Simulation summary

crystal  space group  case  theory  calculated direct band gap [eV]
orthorhombic BaSrF2Cl2  Imma, orthorhombic  -1% axial strain in the [010] direction  HSE06@PBE  7.079